Calculations on intermetallic Mn2SnPb3 (Fmm2, orthorhombic) with DFT-r2SCAN (remark: doubtful: it includes the strain energy of another functional's geometry) yield an energy of mixing from MnSn2 and MnPb2 in the I4/mcm structure of 27.03 meV/atom.